First-principles data

According to rev-vdW-DF2, an interstitial O atom beneath the IrSi(011) surface with Si termination (axes b < a < c, the most weakly bound atom of an adsorbed layer of 5.1 O atoms/nm² (4 per cell), with the others left on the surface, most stable site 2.15 to 4.3 Å deep) (remark: this method missed its lab check on pure metals; the layer reconstructs the surface, and other reconstructions may be lower; a whole plane shifted sideways, so it may depend on the slab's size; metastable, as a structure with another adatom moved lies lower; reference state: metastable, as a structure with a displaced host atom lies lower) has an E − E(O on surface) of 1.81 eV.